r2SCAN+D3(BJ) run on triclinic C16H11ClO (#1), -0.5% (001) biaxial strain finished: maximum first-shell bond length around chlorine = 1.735 Å, ε_⊥ (normal to the (001) plane) = 0.447 %
r2SCAN+D3(BJ) run on H4CuO2Cl2 (Pmna), at 5 GPa finished: maximum first-shell bond length around chlorine = 2.289 Å, relative volume variation = -12.72 %